Computed values

* HCl-induced W–N bond rupture in the oxidized tungsten nitride surface model WO2(OH)-NHWO2OH under aqueous conditions, 3 additional explicit water molecules, 1 M preassociated etchant, incoming ligand binds to the metal first: PBE0-D3(BJ)/SMD//B3LYP-D4 (remark: this method missed its lab check; includes the metal's uptake of water; the metal may hold too few waters; forms with a further bridge, which can be much lower, were left out) G_rel of the reactant complex (RC) at 25 °C, with the infinitely separated reactants set to zero -29.4 kJ mol⁻¹, Gibbs free energy of the first transition state (W-Cl bond formation) relative to the separated reactants at 25 °C -7.1 kJ mol⁻¹, intermediate free energy referenced to the free reactants (bond not yet broken, entering group other than water bonded to the metal, 25 °C) -36.7 kJ mol⁻¹, Gibbs free energy of TS2 (W–N bond cleavage) relative to the separated reactants at 25 °C -19.0 kJ mol⁻¹, G_rel of the product complex (25 °C, reference: infinitely separated reactants) -87.4 kJ mol⁻¹
* splitting of adsorbed Si2Cl6 into adsorbed SiCl2SiCl3 and one chlorine adatom on Si-terminated NbSi2(10-12) with silicon predeposited at an areal density of 13.7 atoms/nm², A = 1.53 nm²: RPBE//rev-vdW-DF2 (remark: the layer has a lower arrangement that the search missed; it binds differently on the clean surface) ETS(covered) − ETS(clean), both relative to the gas phase -0.21 eV
* the gas-phase silylation SnCl2 + SiH2Cl2 → Sn(SiHCl2)Cl + HCl: CCSD(T)//ωB97X-D3(BJ) (remark: not checked against measurements; its basis overbinds saddles with such heavy atoms, so the barrier is probably too low) enthalpy of activation at 298 K (singlet pathway, from separated reactants) 140.0 kJ mol⁻¹
* amorphous InGaZnO_x (In/Ga/Zn molar ratio 4/1/1), In atom (bonded to 6 O; 2.68 Å from the defect) at interstitial H (charge +1; as a hydroxyl; nearest metals In at 2.7 Å, Zn at 2.7 Å, Zn at 2.8 Å, In at 2.8 Å and In at 2.9 Å): r²SCAN (remark: such values missed their lab check, which had only other elements; a learned potential made the glass) ¹¹⁵In C_Q -160 MHz, quadrupole asymmetry parameter η 0.73
* hydroxylated (111) surface of bixbyite-type Y2O3, bearing 3.1 bridging OH groups per square nanometre, reaction O-H* + WF6 → O-WF5* + HF (first ligand exchange), surface supercell of 1.94 nm²: HSE06-D3(BJ)//r²SCAN+rVV10 (remark: not checked against measurements; a more strongly bound state lies off this path) E_ads of the unreacted molecule (negative = bound) -3.34 eV
* ordered Hf0.5Zr0.5O2 (space group Pc), oxygen–zirconium divacancy, O site, 1 Hf + 2 Zr neighbours at a mean 2.11 Å, net moment 0 μB at charge 0 and 1 μB at charge -1: HSE06 (remark: one charge is never the lowest (negative U); such energies were too low in their lab check) vertical emission energy for recombination of a conduction band electron with the defect in charge state 0 0.13 eV
* β-Si3N4, iridium substituting for silicon, charge state 0, total spin 1/2, point group approx. Cs: DD-PBE0 on HSE06 geometries summed spin population Σρ(Ir) 0.57 electrons, summed spin population Σρ(N) 0.38 electrons, summed spin population Σρ(Si) 0.05 electrons
* CH3I* dissociation into CH3* + I* on ScSi(010) (Sc/Si termination, c < a < b setting): RPBE//rev-vdW-DF2 intrinsic activation energy of the surface step, from the adsorbed reactant 0.14 eV, apparent activation energy relative to the gas-phase reactant -0.23 eV
* CH2CH2OH on Ru(0001) with 2.9 preadsorbed PF3 per nm², A = 1.02 nm²: rev-vdW-DF2 (remark: this method missed its lab check on clean surfaces) formation energy relative to CH4(g), H2O(g) and H2(g) 1.07 eV, E_ads − E_ads(clean surface), positive if weaker -0.12 eV
* Sb diffusion along the Σ11 (113)[1-10] symmetric tilt grain boundary in fcc Rh: PBEsol (remark: the same calculation in r2SCAN missed its lab check) Q along [1-10] (formation + migration) 2.46 eV, Q along [33-2] (formation + migration) 3.37 eV, activation energy difference relative to bulk diffusion, along the easiest direction -1.24 eV, Qgb,min − Q_bulk + E_seg -1.59 eV
* amorphous Ga-Zn oxide (Ga:Zn = 2:1), Ga atom (bonded to 4 O at 1.83 to 1.87 Å) (the higher in coupling of 2 such), defect-free, quenched sample 5: r²SCAN (remark: such values missed their lab check; a learned potential made the glass) ⁷¹Ga QCC (C_Q) 14.1 MHz, quadrupole asymmetry parameter η 0.47
* single interstitial Ca atom in a-Al3O3N, in charge state +2, mean value across supercells: HSE06 on r²SCAN geometries (remark: not checked against measurements; a learned potential made the glass; the glass settles at the lowest site, which raises the barrier) Em for migration 10 Å away from the lowest-energy site 2.98 eV
* amorphous InGaZnO_x (In/Ga/Zn molar ratio 5/1/6), 30 In atoms, defect-free quenched configuration #6: HSE06 on r²SCAN geometries (remark: such values missed their lab check, which had only other elements; a learned potential made the glass) mean absolute ¹¹⁵In quadrupolar coupling constant C_Q over all sites 203 MHz, ¹¹⁵In QCC C_Q (mean magnitude over the 17 atoms with an oxygen coordination number of 5) 222 MHz, ¹¹⁵In QCC C_Q (mean magnitude over the 13 atoms with an oxygen coordination number of 6) 177 MHz
* single Ar atom inserted into amorphous WSi2, mean of per-cell values, not corrected for tunneling: PBEsol + harmonic transition-state theory on rescaled r²SCAN geometries and vibrations (remark: not checked against measurements; a site's energy may be too low, if the glass itself settled; a cell of the glass isn't fully settled; the settled glass's own saddles weren't calculated, which makes the barrier unsure; a most stable site has a host atom moved to another place, and a lower one may have been missed; the chain of hops may not join up in DFT; mostly host atoms move at a saddle, so the prefactor is poor; for H in metallic glasses such barriers are mostly above the measured ones; a learned potential made the glass; may be off by several orders of magnitude) log10 diff. coeff. (m²/s) at 25 °C -83.9, log10 diff. coeff. (m²/s) at 100 °C -68.4, log10 diff. coeff. (m²/s) at 400 °C -41.0
* elementary step SiH3Cl* → SiH3* + Cl* on the Ni/Si-terminated NiSi(111) surface precovered by 1.9 Me-amd nm⁻², 1.54 nm² cell, Me-amd: N,N'-dimethylacetamidinate: RPBE//rev-vdW-DF2 (remark: an adsorbed state may be short-lived; the saddle has no imaginary mode on a rigid slab; the layer rearranges into a higher form than its reference, and a lower one may exist; the search may have missed a lower arrangement of the layer; a lower path, on which other bonds change too, may exist; the barrier may be too low, as DFT didn't follow the whole path; getting through the layer probably has a higher barrier) intrinsic activation energy of the surface step, from the adsorbed reactant 0.59 eV
* NH4⁺-assisted cleavage by F⁻ of the Si–Ge bond in a SiH2(OH)-GeH3 cluster representing SiGe in water, associative route in 1 M pre-associated etchant with 3 extra explicit solvent waters: r²SCAN-D4/SMD//B3LYP-D4 (remark: this method missed its lab check; ωB97M-V's barriers for Ge and SiGe are far above those from measured etch rates) Gibbs free energy barrier at 25 °C (largest rise from the reactants or any preceding minimum) 39.6 kJ mol⁻¹, per-bond log10 TST rate (rate in s⁻¹) for 1 M preassociated etchant at T = 25 °C 5.9